First-principles data

Crystal	Theory	Surface formation energy [J/m^2]
(101) ThCr2Si2-type BaPd$_{2}$As$_{2}$ surface	r²SCAN+rVV10	0.9